{"compound": "C (carbon)", "space_group": "Fd-3m, #227", "system": "substitutional boron impurity complexed with a substitutional beryllium impurity (BC–BeC), charge 0, spin 1/2, about Cs symmetry, nucleus: C with 3 C at 1.50 to 1.52 Å and 1 Be at 1.68 Å, with the most spin", "method": "r2SCAN on HSE06 geometries", "remark": "probably depends on the cell's size; in a test radical the isotropic part was over 25% off the all-electron value", "¹³C Fermi contact term a [MHz]": 40.0, "axial component b of the carbon-13 hyperfine tensor (A∥ = a + 2b) [MHz]": 23.9}